DFT results

When an In atom (bonded to 6 O; 3.89 Å from the defect) at interstitial H (charge -1; as H on metal; nearest metals Zn at 1.5 Å, Ga at 2.5 Å, Ga at 2.7 Å, In at 2.9 Å and Ga at 3.0 Å) in amorphous InGaZnO4 cooled from the melt at 3 K/ps is calculated with r²SCAN (remark: such values missed their lab check, which had only other elements; a learned potential made the glass; usually not the lowest form at this charge; includes a lasting rearrangement of the glass), the ¹¹⁵In NMR quadrupolar coupling parameter C_Q is 206 MHz and the quadrupolar asymmetry is 0.79.